Simulation summary

[r²SCAN] Zr₃InB in Pm3̄m, neutral Zr vacancy defect (Vac_Zr), 35-atom supercell, referenced to the pure elements: formation energy = 3.4 eV
[GGA-PBEsol] MgSc₂Pd₃ in P4/mmm: density of states within about 0.4 eV of the Fermi level = 0.534 states/eV per atom
[HSE12] YNiGe in Pnma: density of states within about 0.4 eV of the Fermi level = 0.378 states/eV per atom
[MACE-MPA-0 (machine-learned potential)] CuAgB2Se4 in I-4: formation energy = -0.1 eV/atom
[LDA] TaMoSe₄, Cl-on-Se substitution (Cl_Se) (next to 3 Ta) in a sheet, 1-in-24 replacement (remark: doubtful: it includes the strain energy of another functional's geometry): substitution energy = -1.0 eV
[TASK] Mg₅Pt₄Zn₄ in P1̄: density of states within about 0.4 eV of the Fermi level = 0.263 states/eV per atom
[r2SCAN+SOC] LaZnSi in P6̄m2, (112̄0) slab, film thickness 10.4 Å: density of states within about 0.2 eV of the Fermi level = 0.707 states/eV per atom
[r2SCAN+D3(BJ)] Bi2SbSe3 in P-3m1: lattice constant a = 4.173 Å, lattice constant c = 23.39 Å
[r²SCAN] Nb₄Mo, film, in (110) orientation,, film thickness ~10 Å, {310}-oriented with respect to the parent cubic axes, W in place of the outermost Nb: density of states within about 0.2 eV of the Fermi level = 1.062 states/eV per atom
[HSEsol] pyrochlore Lu₂Ir₂O₇, neutral Lu antisite on the Ir site (Lu_Ir), 44 atoms per supercell: density of states within about 0.4 eV of the Fermi level = 0.266 states/eV per atom
[GGA-PBEsol] Bi₂AsTe in R3̄m, neutral As antisite on the Bi site (As_Bi), 32 atoms per supercell: density of states within about 0.4 eV of the Fermi level = 0.487 states/eV per atom
[r²SCAN] Sc₂RuZn₄ in P4/nmm: formation energy = -0.4 eV/atom
[r2SCAN-L] ordered Ta₁.₇₅Nb₁.₂₅Cr in P4̄3m (remark: doubtful: it includes the strain energy of another functional's geometry): formation energy = 0.1 eV/atom
[r²SCAN] Zn2In2GaGe in P1: density of states within about 0.4 eV of the Fermi level = 0.330 states/eV per atom
[GGA-PBEsol] Ta₂Nb₂CN in P3m1, (112̄0) slab, film thickness 9.3 Å: surface energy = 3.3 J/m2
[HSE] ordered Zr₀.₅Ti₀.₅IrCoZn in P4̄m2, Ta-on-Zr substitution (Ta_Zr), 1-in-4 replacement: density of states within about 0.4 eV of the Fermi level = 0.312 states/eV per atom